## α-cristobalite SiO2(101) with 4.9 single silanols per nm², band of the O-H stretch of hydrogen-bonded OH bonded to Hf and Si (one mode per cell) at the reacting site before the step O-HfCl3* + H2Se → O-HfCl2(SeH)* + HCl (earlier: HfCl4 binds at O-H and loses Cl as HCl), 1.6 nm² cell
HSE06-D3(BJ) results
remark: such values missed their lab check in r2SCAN+rVV10
harmonic wavenumber: 3656 cm-1

## rearranged form of bare monoclinic HfO2(001), recoil ejection of Hf from the surface, kick 50° from the outward normal at a random open azimuth to the Hf atom, which has 5 Hf-O bonds to the surface and lies 0.92 Å below the highest atom, 1.06 nm² cell at 0 K
r2SCAN+rVV10 on r2SCAN geometries results
remark: not checked against measurements
frozen-atom removal energy (to take neutral Hf far away with every atom frozen): 23.56 eV